{"compound": "K₄LiNb₅O₁₅", "space_group": "Pm, monoclinic", "method": "r2SCANh", "volume [Å³/atom]": 13}
{"compound": "Mn4RuAl5", "space_group": "P4/m", "method": "r²SCAN", "bulk modulus [GPa]": 112}
{"compound": "ScNi2B2C", "space_group": "I4/mmm", "method": "r²SCAN", "width of the hyperbolic range of photon energy [eV]": 0.00, "chroma C*": 4, "lightness L*": 76, "redness a*": 3, "yellowness b*": 4, "least plasma energy over polarisations [eV]": 4.56}
{"compound": "TmAl₃C₃", "space_group": "P6₃/mmc, hexagonal", "method": "HSE06", "density [g/cm³]": 5.57, "energy above competing phases [meV/atom]": -112}
{"compound": "ordered Cd₀.₈Zn₀.₂Te", "space_group": "R3m, rhombohedral", "method": "r2SCAN+rVV10", "lattice thermal conductivity in its best direction at 300 K by the Boltzmann equation in r2SCAN [W/(m K)]": 3.72}
{"compound": "Zn₃SbI₂Cl", "space_group": "Pm, monoclinic", "method": "HSE06 with spin-orbit coupling where it matters", "mean electron effective mass [m_e]": 0.26}
{"compound": "Ge₂Sb₂Se₅", "space_group": "P-3m1, trigonal", "method": "r2SCAN+rVV10", "bulk modulus [GPa]": 42}
{"compound": "TiPdGe", "space_group": "P-62m, hexagonal", "method": "r²SCAN", "shear modulus [GPa]": 66, "Young's modulus [GPa]": 175}
{"compound": "Li₆Au₂Zn", "space_group": "R-3m, rhombohedral", "method": "r²SCAN", "net magnetic moment [μB/atom]": 0.0}
{"compound": "In₃Se₄", "space_group": "R-3m, rhombohedral", "method": "r²SCAN", "phonon-limited resistivity at 300 K along the best direction in r2SCAN, with any correction for spin-orbit coupling [μΩ cm]": 70.63}
{"compound": "ordered Mg₀.₂₅Cd₀.₇₅Te", "space_group": "I-42m, tetragonal", "method": "HSE06", "calculated least direct gap [eV]": 1.95}
{"compound": "Fe₅Al₄", "space_group": "I4/mmm, tetragonal", "method": "r²SCAN", "density [g/cm³]": 5.54, "energy above competing phases [meV/atom]": 71, "cohesive energy [eV/atom]": 4.36, "states at Fermi level [per eV per atom]": 0.49}